DFT results

CNTi$_4$ in I$\bar{4}$m2 (uniaxial strain ∥ [100]: -2%) was studied in PBEsol, where its density of states within about 0.2 eV of the Fermi level equals 0.513 states/eV per atom, its energy relative to the unstrained cell equals 6.851 meV/atom and its uniaxial stress, positive in tension equals -8.383 GPa.